## WZ AlAs, (10-10)-oriented surface, slab thickness = 6.9 Å
PBE+D3(BJ) results
CBM depth below vacuum: 3.7 eV
observed: AlAs (F-43m): electron affinity 3.5 eV (approximate value)